Formula	Symmetry	Functional	Ta–O nearest-neighbor distance [Å]	V–O nearest-neighbor distance [Å]	Mg–O nearest-neighbor distance [Å]
Mg2TaVO6	R3	r2SCAN+U	1.94	1.98	2.02